First-principles data

At the DFT-LDA level, Se substituting for I (site 2 of 2) in InSnI3 (space group Cmcm) (1 in 18) shows a net μ_spin per cell of 0.994 μB and a maximum local spin moment of 0.230 μB.
At the r2SCAN+D3(BJ) level, monoclinic NbWMoSe6 (space group Cm) shows a mean density of states in a window of roughly ±0.2 eV centred on E_F of 0.391 states/eV per atom.
According to HSE06 hybrid DFT, the (001) surface of HfCoAl2 (space group Cmcm) (9.9 Å film) has a mean density of states in a window of roughly ±0.2 eV centred on E_F of 0.220 states/eV per atom.
At the r2SCAN meta-GGA level, tetragonal Al2SnTe (space group I-42d) shows a bulk elastic modulus of 47 GPa.
According to optPBE-vdW, the (10-11) surface of hexagonal Ag3CuIn3 (space group P6_3/mmc) (7.6 Å thin film) (remark: doubtful: it includes the strain energy of another functional's geometry) has an E_surf of 0.70 J m-2.
At the vdW-DF3-opt2 level, hexagonal Ni3Sn shows a mean density of states in a window of roughly ±0.4 eV centred on E_F of 0.810 states/eV per atom.
At the OFR2 level, tetragonal ScTiNi2 (space group P4/mmm) shows a mean density of states in a window of roughly ±0.4 eV centred on E_F of 0.907 states/eV per atom.
According to SevenNet-l3i5 (machine-learned potential), a Lu_Mg center in chalcopyrite MgSiAs2 (space group I-42d) (substituted fraction x = 1/16) has an energy of substitution of -0.33 eV.